Formula; Symmetry; System; Method; Work function [eV]
hafnium tantalum telluride Hf2TaTe6; C2/m, no. 12; atomically thin sheet, 2-layer stack; BEEF-vdW; 4.80
V4AlC2P; P-6m2; (11-20) surface, 7.4 Å film; DFT (LDA); 4.36
RuNi2Al3 intermetallic; P4/mmm, no. 123; (101) face, t_film = 11.2 Å; DFT-HSE06; 4.50
calcium silver germanide CaAg2Ge2; I4/mmm, no. 139; (100) face, t_film = 6.4 Å; DFT-PBEsol; 4.09